Computed values

crystal	space group	case	functional	remark	bulk modulus B [GPa]
SnCuLiMgSTe3	P1, no. 1	-	SevenNet-0 (machine-learned potential)	-	34
Na3ClI2	Imm2, no. 44	-	MACE-MPA-0 (machine-learned potential)	doubtful: it relaxed to a cell whose proportions differ from the given one's by over 8%	13
Ni7Ta	P-6m2, no. 187	-	SevenNet-l3i5 (machine-learned potential)	-	210
Sn6CSe2	C2/m, no. 12	-	PET-OMat-S (machine-learned potential)	-	32
NiIrPt4Al8	P2/m	-	PET-OMat-S (machine-learned potential)	-	159
Ca2CN2H2	P-3m1, no. 164	on the lattice of Sr2CN2H2	HSE06	-	24
Ni4Y3Si4	Immm, no. 71	-	PBEsol	-	135
Ti5Hf3C4S2O2	Pm, no. 6	-	MACE-MPA-0 (machine-learned potential)	-	184